Simulation summary

electron-induced dipolar dissociation of gaseous SnClBr into Cl⁻ and SnBr⁺ | B2GP-PLYP-D3(BJ)//ωB97X-D3(BJ) (remark: not checked against measurements) | thermodynamic threshold (T = 0 K) 7.41 eV
gas-phase dissociative ionization e⁻ + SeMe(SH) → SeMe⁺ + SH + 2 e⁻ | CCSD(T)//ωB97X-D3(BJ) (remark: not checked against measurements) | thermodynamic threshold (T = 0 K) 11.22 eV